Calculated properties

Within PBEsol ΔSCF on r2SCAN+rVV10 geometries, a C atom (in C12H34HfN4; bonded to 3 H and C; one of 4 alike) of reacted Hf(NEtMe)4 (turned into C12H34HfN4 (with H2 from the slab, on O)) on (101) face of alpha-cristobalite SiO2 carrying 4.9 hydroxyls per square nanometre as single silanols (surface coverage 0.61 nm⁻²) (remark: its lab check passed, but had no case like this; other products may be lower) is found to have a core-level C 1s binding energy (from the vacuum level of the adsorbate-free surface, calibrated to one measured line) of 291.08 eV.

A C atom (bonded to 2 H, C and S) of intact adsorbed BuSH on bare Si(100) p(2×2) surface with tilted dimers (surface coverage 0.85 nm⁻²) was studied in HSE06 ΔSCF on r2SCAN+rVV10 geometries (remark: its lab check passed, but had no case like this; less sure, as electrons probably drifted into a level that the hole pulls down), where its core-level C 1s binding energy (from the vacuum level of the adsorbate-free surface, calibrated to one measured line) equals 290.66 eV.

Within RPBE ΔSCF on r2SCAN+rVV10 geometries, a C atom (in C2H5; bonded to 3 H and C, and to Mo of the surface) of the adsorbed product of the step ZnEt2 → ZnEt* + Et* on adsorbate-free Mo(110) (surface coverage 0.89 nm⁻²) (remark: its lab check passed, but had no case like this; the product may have lower forms) is found to have a core-level C 1s binding energy (from the Fermi level, calibrated to one measured line) of 284.96 eV.

A C atom (in C5H5Ru; bonded to H, 2 C and Ru; one of 5 alike) of the adsorbed product of the step N-H* + RuCp2 → N-Ru(C5H5)* + CpH on NH2- and NH-covered beta-phase Si3N4(0001) (6.0 and 6.0 per nm², respectively) (surface coverage 0.67 nm⁻²) was studied in HSE06 ΔSCF on r2SCAN+rVV10 geometries (remark: its lab check passed, but had no case like this; the product may have lower forms), where its core-level C 1s binding energy (from the vacuum level of the adsorbate-free surface, calibrated to one measured line) equals 289.09 eV.

Within HSE06 ΔSCF on r2SCAN+rVV10 geometries, a C atom (in C2H5S; bonded to 3 H and C) of reacted EtSH (split into C2H5S (on Hf) and H (on O)) on bare, unpassivated (001) surface of the monoclinic polymorph of HfO2 (surface coverage 0.95 nm⁻²) (remark: its lab check passed, but had no case like this; the surface is metastable, as it has a lower form; other products may be lower) is found to have a core-level C 1s binding energy (from the vacuum level of the adsorbate-free surface, calibrated to one measured line) of 290.21 eV.

A C atom (in C9H9O3Ru; bonded to O and Ru) of the adsorbed product of the step Ru(dmbd)(CO)3 → C9H9O3Ru* + H* (Ru(dmbd)(CO)3 dissociates at a C-H bond of one of the diene's methyls; dmbd = 2,3-dimethylbutadiene) on Ru(0001) surface with a 1/4 ML p(2×2) oxygen adlayer in hcp hollow sites (surface coverage 0.99 nm⁻²) was studied in PBEsol ΔSCF on r2SCAN+rVV10 geometries (remark: its lab check passed, but had no case like this; the product may have lower forms), where its core-level C 1s binding energy (from the Fermi level, calibrated to one measured line) equals 286.75 eV.

Within r2SCAN ΔSCF on r2SCAN+rVV10 geometries, a C atom (bonded to 3 H and C; one of 6 alike) of intact adsorbed SiH2(NHtBu)2 on bare α-Al2O3(0001) (coverage 0.73 per nm²) (remark: its lab check passed, but had no case like this; partly dissociated, with a bond stretched by over 18%; a bond of the surface opens) is found to have a core-level C 1s binding energy (from the vacuum level of the adsorbate-free surface, calibrated to one measured line) of 289.72 eV.

A C atom (bonded to 2 H, O and C) of intact adsorbed EtOH on clean NiAl(110) (surface coverage 1.08 nm⁻²) was studied in PBEsol ΔSCF on r2SCAN+rVV10 geometries (remark: its lab check passed, but had no case like this; the hole is probably overscreened in this small cell), where its core-level C 1s binding energy (from the Fermi level, calibrated to one measured line) equals 286.91 eV.

A C atom (bonded to 3 H and Si; one of 2 alike) of intact adsorbed SiMe2(NMe2)2 on bare, unpassivated (-111) surface of the monoclinic polymorph of ZrO2 (surface coverage 0.75 nm⁻²) was studied in HSE06 ΔSCF on r2SCAN+rVV10 geometries (remark: its lab check passed, but had no case like this), where its core-level C 1s binding energy (from the vacuum level of the adsorbate-free surface, calibrated to one measured line) equals 289.63 eV.